[r2SCAN meta-GGA] CdIn2GeN4 [I-42m]: bulk modulus B_0 = 150 GPa